{"formula": "SiH2Cl2 + HCl → SiHCl3 + H2 protolysis transition state in the gas phase", "case": "singlet-state reaction", "xc": "ωB97X-D3(BJ)", "H–H bond-forming distance [angstrom]": 0.93, "Mayer bond order of the forming H-H bond": 0.43}
{"formula": "the transition state of the gas-phase addition MoO2F2 + H2 → Mo(OH)2F2", "case": "singlet path", "xc": "ωB97X-D3(BJ)", "d(H–H) of the breaking bond [angstrom]": 1.06, "Mayer bond order (MBO) of the H–H bond being broken": 0.44, "H-O distance (shorter forming bond) [Å]": 1.28, "H-O Mayer bond order (shorter forming bond)": 0.43, "H-O distance (longer forming bond) [Å]": 1.29, "H-O Mayer bond order (longer forming bond)": 0.43}